compound, space group, system, theory, result
Ag₂SnSTe₂, "P3m1, trigonal", -, rev-vdW-DF2, average DOS within approximately ±0.2 eV of the Fermi level 0.665 states/eV per atom
Sb₂CrO₂S₃, "I4/mmm, tetragonal", -, r2SCAN, average DOS within approximately ±0.2 eV of the Fermi level 0.441 states/eV per atom; spin polarization ratio near the Fermi energy 17.12 %; largest single-site spin moment (m_max) 2.936 μB
BaPtSn₃, "I4mm, tetragonal", -, r2SCAN+SOC, average DOS within approximately ±0.2 eV of the Fermi level 0.308 states/eV per atom
AgCu2Cl4, I-4, -, r2SCAN, average DOS within approximately ±0.2 eV of the Fermi level 1.115 states/eV per atom
RuCoNiAl3, P3m1, -, HSE06, average DOS within approximately ±0.2 eV of the Fermi level 0.320 states/eV per atom
LaPdZn₂, "R3m, rhombohedral", -, PBEsol, average DOS within approximately ±0.2 eV of the Fermi level 0.660 states/eV per atom; average vF 4.358 10⁵ m/s
FeRhCoSi, "F4̄3m, cubic", "+2% uniaxial strain along [001], other dimensions held", rev-vdW-DF2, "average DOS within approximately ±0.2 eV of the Fermi level 1.406 states/eV per atom; average vF 1.961 10⁵ m/s; spin polarization ratio near the Fermi energy -69.87 %; largest single-site spin moment (m_max) 2.820 μB; E_strain 1.733 meV per atom; σ (uniaxial, tension positive) 2.764 GPa"
Au₃Cd₂, "I4/mmm, tetragonal", -, LDA, average DOS within approximately ±0.2 eV of the Fermi level 0.270 states/eV per atom